Computed values

IrCrO4 [No. 65]
functional: r2SCAN+U
crystal density: 8.35 g cm⁻³
formation energy with respect to competing phases: -4 meV/atom
Fermi-level density of states: 0.36 per eV per atom

Hg4Te3Se [No. 31]
functional: r2SCAN+rVV10
crystal density: 7.89 g cm⁻³
formation energy with respect to competing phases: 16 meV/atom
energy of cohesion: 1.82 eV/atom
Fermi-level density of states: 0.00 per eV per atom

RhScTe [No. 216]
functional: HSE06 hybrid DFT
calculated direct band gap: 1.07 eV
bandgap calculated with spin–orbit coupling (SOC): 0.98 eV

GaZnPt [No. 131]
functional: the RPA on the rivals' mixture (on r2SCAN's orbitals)
ΔE_RPA relative to the competing phase mixture: 66 meV/atom

PtEr [No. 62], (101) slab, slab: large
functional: RPBE
RPBE-calculated sulfur adsorption energy ΔE_S*: -1.988 eV

Co5SiB2 [No. 140]
functional: r2SCAN meta-GGA
formation enthalpy: -0.2 eV/atom

ErSbO4 [No. 2]
functional: HSE06 hybrid DFT
remark: 4f levels left out
calculated electronic band gap: 4.3 eV

ilmenite-type magnesium metastannate
functional: derived from HSE06, and from the study of doping limits (r2SCAN, against HSE06's band edges)
energy difference between the n-type and p-type doping limits: 2.45 eV

K2Zn3Se4 [Ibam]
functional: r2SCAN meta-GGA
average volume per atom: 26 Å³/atom

Al31Si16SbTe16 [P2]
functional: DD-r2SCANH with spin-orbit coupling
calculated electronic band gap: 0.9 eV

Rh4Zn3Sb [I4/mmm]
functional: r2SCAN meta-GGA
magnetic moment: 0.0 μB per atom

Ru2LiO6 [No. 136]
functional: r2SCAN meta-GGA
modulus of rigidity: 59 GPa
Young's modulus: 158 GPa

Sr2NdRuO6 [C2/m]
functional: PBE0
remark: 4f levels left out
PBE0 band gap: 3.23 eV

orthorhombic distrontium germanide
functional: the study of doping limits (r2SCAN, against HSE06's band edges)
n-type doping limit below the conduction band minimum: -0.612 eV
p-type pinning energy relative to the VBM: -0.29 eV

aluminum fluoride [No. 63]
functional: r2SCAN meta-GGA
ε_∞ (r2SCAN): 1.80

CoMn [No. 221], (110) slab
functional: r2SCAN meta-GGA
surface energy γ: 2.4 J/m^2

Ag2HgGeTeSe3 [P1]
functional: r2SCAN meta-GGA
K_0: 21 GPa

CaH [P4/nmm]
functional: rev-vdW-DF2
crystal density: 1.67 g cm⁻³
formation energy with respect to competing phases: 27 meV/atom
Fermi-level density of states: 0.49 per eV per atom

AgCu7 [No. 225]
functional: r2SCAN meta-GGA
crystal density: 9.38 g cm⁻³
formation energy with respect to competing phases: 71 meV/atom
energy of cohesion: 3.70 eV/atom
Fermi-level density of states: 0.28 per eV per atom

Hg2GeO4 [Pnma]
functional: r2SCAN meta-GGA
modulus of rigidity: 10 GPa
Young's modulus: 29 GPa

Sn2Bi2Se5 [No. 164]
functional: vdW-DF-cx
remark: without spin-orbit coupling
calculated electronic band gap: 0.1 eV

MoScSi [No. 62], (101) slab
functional: r2SCAN meta-GGA
WF: 3.6 eV

double perovskite CaBa2TeO6
functional: evGW0 from r2SCAN
minimum vertical QP gap in eigenvalue-only self-consistent GW with fixed W (evGW0): 6.32 eV

CsNbB2O6 [Pmn21]
functional: the Bethe-Salpeter equation (on r2SCAN's bands)
S_1 exciton binding energy (BSE): 1.190 eV
energy offset ΔE of the lowest optically bright exciton from the lowest singlet state: 689 meV
energy of the first non-dark singlet exciton relative to the lowest singlet: 0.000 meV
exciton singlet–triplet splitting: 377.1 meV

Ir3TaMg2 [No. 65]
functional: r2SCAN meta-GGA
remark: 66% if the elements aren't told apart
fraction of the Wulff shape covered by the predominant {hkl} family: 39.8 %

Al15GaSb16O48 [No. 146]
functional: optB86b-vdW
crystal density: 4.67 g cm⁻³
formation energy with respect to competing phases: 15 meV/atom

Fe2Sr2Ge2N [No. 12]
functional: r2SCAN meta-GGA
formation enthalpy: -0.5 eV/atom

Sc8Te [No. 139]
functional: DFT (PBEsol)
magnetic moment: 0.0 μB per atom

Sb8Te9 [No. 166], (01-15) slab
functional: r2SCAN meta-GGA
remark: perhaps lowered by a distortion
surface energy γ: 0.3 J/m^2

Ti5SrO11 [No. 14]
functional: r2SCAN meta-GGA
formation enthalpy: -3.4 eV/atom

CdGeTeO6 [No. 149]
functional: r2SCAN+rVV10
formation enthalpy: -1.5 eV/atom

MnNdO4 [No. 141]
functional: r2SCAN+U
formation enthalpy: -2.5 eV/atom